Task: estimate the transition-state theory on HSE06-D3(BJ)//r2SCAN+rVV10 result for the reaction O-H* + InMe3 → O-InMe2* + CH4 (InMe3 = trimethylindium) at a full inhibitor layer of (dimethylamino)trimethylsilane (bound by SiMe3(NMe2) + H* → SiC3H9* + C2H7N; 2.8 per nm²) on a-SiO2 (4.1 OH/nm²) (cell footprint 1.45 nm², gas pressure set to 10 Pa) (remark: not checked against measurements; one patch of a glass that a learned potential made; the slab has a lower form; with estimated vibrations).
Answer: log10 of the site-normalized net reaction rate in s⁻¹ at 150 °C, with competing channels neglected -12.5, log10 of the site-normalized net reaction rate in s⁻¹ at 250 °C, with competing channels neglected -10.7 and log10 of the site-normalized net reaction rate in s⁻¹ at 350 °C, with competing channels neglected -9.4